{"formula": "bare (110) face of GaAs", "case": "surface As atom (bonded to 2 Ga, and to O of the adsorbate; 0.2 Å above the adsorbate-free surface's top heavy atom) beside intact adsorbed RuO4, coverage 0.74 per nm²", "xc": "PBEsol ΔSCF on r2SCAN+rVV10 geometries", "remark": "its lab check passed, but had no case like this; partly dissociated, with a bond stretched by over 18%; a bond of the surface opens", "As 3d5/2 binding energy shift relative to the substrate peak [eV]": 0.43}